First-principles data

At the PET-MAD, on a structure that it relaxed and DFT didn't level, the (112) facet of tetragonal In3Zr (I4/mmm) shows an adsorption energy of H by a learned potential, which relaxed the structure of -0.27 eV, an adsorption energy of CO by a learned potential, which relaxed the structure of -1.55 eV and an adsorption energy of H less that of CO by a learned potential, which relaxed the structure of 1.28 eV. At the learned potential, on a structure that it relaxed and DFT didn't level, the (20-1) facet of monoclinic RuTb2Ge2 (C2/m) shows an adsorption energy of H by a learned potential, which relaxed the structure of -0.49 eV, an adsorption energy of CH3 by a learned potential, which relaxed the structure of 0.31 eV and an adsorption energy of H less that of CH3 by a learned potential, which relaxed the structure of -0.80 eV. At the learned potential, on a structure that it relaxed and DFT didn't level, the (001) facet of tetragonal Ru2PrP2 (I4/mmm) shows an adsorption energy of H by a learned potential, which relaxed the structure of -0.48 eV, an adsorption energy of CH3 by a learned potential, which relaxed the structure of 0.14 eV and an adsorption energy of H less that of CH3 by a learned potential, which relaxed the structure of -0.62 eV. According to learned potential, on a structure that it relaxed and DFT didn't, the (001) surface of ErNi2Ge2 (I4/mmm) has an adsorption energy of H by a learned potential, which relaxed the structure of -0.19 eV, an adsorption energy of N by a learned potential, which relaxed the structure of -0.65 eV and an adsorption energy of H less that of N by a learned potential, which relaxed the structure of 0.46 eV. At the PET-MAD, on a structure that it relaxed and DFT didn't level, the (0001) surface of Ir2ZnB (P63/mmc) shows an adsorption energy of H by a learned potential, which relaxed the structure of -0.58 eV, an adsorption energy of S by a learned potential, which relaxed the structure of -1.93 eV and an adsorption energy of H less that of S by a learned potential, which relaxed the structure of 1.35 eV. At the learned potential, on a structure that it relaxed and DFT didn't level, the (001) surface of Hf4Ge5Sb3 (P4mm) shows an adsorption energy of H by a learned potential, which relaxed the structure of -0.08 eV, an adsorption energy of OH by a learned potential, which relaxed the structure of -0.07 eV and an adsorption energy of H less that of OH by a learned potential, which relaxed the structure of -0.01 eV. At the learned potential, on a structure that it relaxed and DFT didn't level, the (001) facet of tetragonal ZrAsP (P4/nmm) shows an adsorption energy of H by a learned potential, which relaxed the structure of -0.39 eV, an adsorption energy of OH by a learned potential, which relaxed the structure of 0.22 eV and an adsorption energy of H less that of OH by a learned potential, which relaxed the structure of -0.61 eV. At the PET-MAD, on a structure that it relaxed and DFT didn't level, the (001) facet of tetragonal HgPd5P (P4/mmm) shows an adsorption energy of H by a learned potential, which relaxed the structure of -0.39 eV, an adsorption energy of S by a learned potential, which relaxed the structure of -0.99 eV and an adsorption energy of H less that of S by a learned potential, which relaxed the structure of 0.60 eV.